{"compound": "Rh3Pt4Zn2", "space_group": "C2/m", "method": "DFT (r2SCAN)", "heat of formation [eV/atom]": -0.26}